Calculated properties

PbCs2PBr (Cmmm)
functional: SCAN
V/N: 43.1 Å3/atom